Simulation summary

crystal & symmetry & system & method & result \\
\hline
HfSnSe$_{2}$S$_{2}$ & P1 & - & MACE-MPA-0 (machine-learned potential) & S-wave velocity of the polycrystalline material 1.690 km/s; Debye temperature Θ$_{D}$ from the average sound velocity 199.9 K \\
Au$_{2}$O$_{3}$(010) surface & Fdd2 & 12.8 Å film & GGA-PBEsol & specific surface energy 1.30 J/m^2 \\
CdHg$_{5}$SeS$_{5}$ & Pm & - & SevenNet-0+D3(BJ) (machine-learned potential) & average volume per atom 26.5 A^3/atom \\
Hf$_{2}$Ni$_{2}$PbSi & P$\bar{4}$m2 & - & PW91 & theoretical VBM–CBM gap 0.41 eV \\